Calculated properties

crystal  space group  case  theory  ionization potential [eV]
Ca$_{2}$PdO$_{4}$  Pbam, #55  (010) slab, O-terminated, with Pd beneath, from the bulk band edges  hybrid DFT (HSE06)  7.43
BaSn$_{3}$O$_{4}$  P$\bar{6}$2c, #190  (21$\bar{3}$0) slab, terminated by Sn (out of Sn$_{2}$O$_{2}$), with Sn, 2 O, Sn (out of BaSnO), 2 O, 2 Sn (out of Sn$_{2}$O$_{2}$), Sn and BaO beneath, from the bulk band edges  hybrid DFT (HSE06)  5.25
Na$_{3}$As  P6$_{3}$/mmc, #194  (10$\bar{1}$0) slab, terminated by half a plane of Na, with Na$_{2}$As beneath, from the bulk band edges  DFT (r2SCAN)  2.78
La$_{3}$InTe$_{6}$  Cmc2$_{1}$, #36  (111) slab, Te-terminated, with In beneath, from the bulk band edges  hybrid DFT (HSE06)  5.26